Simulation summary

Q: What does a mean-field microkinetic model on optB88-vdW//rev-vdW-DF2 (worse than guessing on published processes) give for thermal ALD of RuAl on Al-terminated RuAl(100) using Ru3(CO)12 and then AlH(CH3)2 (doses: 10 Pa for 2 s then 100 Pa for 10 s, with 5 s purges) (remark: this model missed its lab check; growth from the precursor alone may be false; the model has no sink for the precursor's carbon, so any that stays limits growth; some by-products' volatility is assumed; unlimited, CVD-like growth from an endless supply of gas, off the film's composition, with solid Al2O3 favoured; the co-reactant alone keeps depositing its own metal)?
A: The net Al loading per cycle at T = 400 °C is 200 atoms/nm² and the net Ru loading per cycle at T = 400 °C is 0.20 atoms/nm².